Computed values

r2SCAN+rVV10 predicts that KAlPo₂ (space group I4/mcm) has an energy above the ground-state hull of 0.0 meV atom⁻¹, an E_coh of 3.11 eV/atom, a crystallographic density D_x of 5.90 g/cm³ and an E_form (SOC) of -0.618 eV/atom.